DFT results

tetragonal CaMg14Hf intermetallic (space group P4/mmm), neutral V_Mg (site 4 of 5), 32-atom cell
functional: mTASK
density of states within about 0.4 eV of the Fermi level: 0.462 states/eV per atom

La6TaO12 (space group R-3), neutral La vacancy, 38-atom cell
functional: HSE06
density of states within about 0.4 eV of the Fermi level: 0.679 states/eV per atom

Pd8CdGa3 (space group P1)
functional: PBEsol
density of states within about 0.4 eV of the Fermi level: 0.319 states/eV per atom
energy of mixing from Pd2Cd and Pd2Ga in the C2/m structure: 0.780 meV/atom

rhombohedral Co3Sn4 intermetallic (space group R-3m), neutral V_Co (next to 1 Co and 7 Sn), 28-atom cell
functional: r2SCAN
density of states within about 0.4 eV of the Fermi level: 0.532 states/eV per atom
spin polarisation near the Fermi level: -28.05 %
net spin moment of the cell: 8.449 μB
largest spin moment on one atom: 1.373 μB

CaTi2IrO8 (space group Cmmm), neutral O interstitial, 24-atom cell
functional: rev-vdW-DF2
density of states within about 0.4 eV of the Fermi level: 0.425 states/eV per atom

Ta5V2C7 (space group R-3m)
functional: GAM
density of states within about 0.4 eV of the Fermi level: 0.391 states/eV per atom

Ti4AuZnC2 (space group P-6m2)
functional: r²SCAN+SOC
density of states within about 0.4 eV of the Fermi level: 0.629 states/eV per atom

trigonal MgYRh intermetallic (space group P31m), Hf_Y, 1 in 9
functional: PBEsol
density of states within about 0.4 eV of the Fermi level: 0.575 states/eV per atom

orthorhombic TaRu6Al5 intermetallic (space group Cmmm), neutral V_Ru (next to 6 Al, 6 Ru and 2 Ta), 36-atom cell
functional: HSE06
density of states within about 0.4 eV of the Fermi level: 0.428 states/eV per atom

monoclinic Ti3C2O (space group C2/m), Sn_Ti (site 1 of 2), 1 in 18
functional: HSEsol
density of states within about 0.4 eV of the Fermi level: 0.240 states/eV per atom

hexagonal titanium silicide (Ti5Si3) (space group P63/mcm), Cu_Si, 8.33% Cu
functional: r²SCAN-L
density of states within about 0.4 eV of the Fermi level: 0.746 states/eV per atom

trigonal La3CoAl3Sn2 intermetallic (space group P31m), neutral V_Sn, 27-atom cell
functional: HSE06
density of states within about 0.4 eV of the Fermi level: 0.378 states/eV per atom

hexagonal Pd2Ag7 intermetallic (space group P-62m)
functional: HSE06
density of states within about 0.4 eV of the Fermi level: 0.228 states/eV per atom

trigonal ordered TaWS3.5Te0.5 (space group P3m1)
functional: optB88-vdW
density of states within about 0.4 eV of the Fermi level: 0.361 states/eV per atom

orthorhombic AuAl intermetallic (space group Pnma)
functional: optB88-vdW
density of states within about 0.4 eV of the Fermi level: 0.252 states/eV per atom

monoclinic Ru4Al23Pb intermetallic (space group Cm)
functional: HSE06
density of states within about 0.4 eV of the Fermi level: 0.236 states/eV per atom

rhombohedral titanium carbide (Ti8C5) (space group R-3m)
functional: TPSS
density of states within about 0.4 eV of the Fermi level: 0.504 states/eV per atom

cubic HfMoCr4 intermetallic (space group F-43m), Ta_Hf, 1 in 4
functional: HSE06
density of states within about 0.4 eV of the Fermi level: 0.677 states/eV per atom

tetragonal calcium bismuth antimonide (Ca8BiSb5) (space group I-4), Sn_Sb (site 1 of 2), 1 in 10
functional: PBEsol
density of states within about 0.4 eV of the Fermi level: 0.537 states/eV per atom

trigonal W2TiSiC4 (space group P3m1), N_C (next to 4 W), 1 in 16
functional: r²SCAN+rVV10
remark: doubtful: the average over energy may be far from the value at the Fermi level itself, and can even change the other way
density of states within about 0.4 eV of the Fermi level: 0.393 states/eV per atom

Mn2AlB2 MAB phase, Mg_Al, 1 in 5
functional: HSE06
remark: doubtful: it relaxed to a cell whose proportions differ from the given one's by over 8%
density of states within about 0.4 eV of the Fermi level: 0.203 states/eV per atom
spin polarisation near the Fermi level: -1.08 %
net spin moment of the cell: 31.66 μB
largest spin moment on one atom: 3.402 μB

monoclinic LaPtSn2 intermetallic (space group P21/m), Bi_Sn (site 1 of 3), 1 in 16
functional: optB88-vdW
density of states within about 0.4 eV of the Fermi level: 0.381 states/eV per atom

hexagonal WPt3 intermetallic (space group P63/mmc)
functional: PBEsol
density of states within about 0.4 eV of the Fermi level: 0.614 states/eV per atom

CuAu-I-type PtMn
functional: PBEsol
remark: doubtful: the run may have ended in a false, metastable or unconverged electronic or spin state
density of states within about 0.4 eV of the Fermi level: 0.654 states/eV per atom
largest spin moment on one atom: 3.494 μB
expt.: ordered moment = 4.3 μB (for Mn, atomically ordered)

cubic ordered Hf0.5Zr0.5V2 (space group F-43m), neutral Vac_Hf, 24-atom cell
functional: HSEsol
density of states within about 0.4 eV of the Fermi level: 0.935 states/eV per atom

tetragonal TiCoNi2Al4 intermetallic (space group P4/mmm), neutral V_Al, 32-atom cell
functional: HSE06
density of states within about 0.4 eV of the Fermi level: 0.320 states/eV per atom

monoclinic ordered Mo0.75W0.25Rh2 (space group Cm)
functional: WC
density of states within about 0.4 eV of the Fermi level: 0.780 states/eV per atom

rhombohedral manganese iron silicide (Mn3FeSi4) (space group R3), neutral Fe_Si (next to 1 Fe, 6 Mn and 6 Si), 32-atom cell
functional: HISS
density of states within about 0.4 eV of the Fermi level: 0.284 states/eV per atom
spin polarisation near the Fermi level: -26.72 %
net spin moment of the cell: 42.89 μB
largest spin moment on one atom: 3.228 μB

tetragonal LaFeIn5 intermetallic (space group P4/mmm)
functional: HISS
remark: not the ground state; doubtful: the cells may be in different spin or electronic states, so their differences needn't come from the stated change
density of states within about 0.4 eV of the Fermi level: 0.426 states/eV per atom
spin polarisation near the Fermi level: -13.48 %
largest spin moment on one atom: 3.213 μB

monoclinic Pd4CuIn intermetallic (space group C2/m), neutral V_Cu, 36-atom cell
functional: HSE06
density of states within about 0.4 eV of the Fermi level: 0.304 states/eV per atom

ZrTa2 (space group Fd-3m), neutral Zr-on-Ta antisite, 24-atom cell
functional: r²SCAN-L
density of states within about 0.4 eV of the Fermi level: 1.839 states/eV per atom

Hf2Cu2Ga (space group P4/mbm), Sn substituting for Ga, 1 in 6
functional: r2SCAN
density of states within about 0.4 eV of the Fermi level: 0.495 states/eV per atom